Simulation summary

| compound | symmetry | system | method | result | observed |
|---|---|---|---|---|---|
| orthorhombic Au2PdMg8 (001) surface | Immm, No. 71 | 6.2 Å thick film | r2SCAN | work function 3.84 eV | - |
| hexagonal zinc sulfide | - | Ti-for-Zn substitution (Ti(Zn)), 1 of 18 replaced | r2SCAN | theoretical widest gap near the Fermi level 2.006 eV; theoretical gap between filled and empty levels 0.737 eV | undoped ZnS (2H, P63mc): band gap = 3.91 eV (2 K, gap at Gamma) |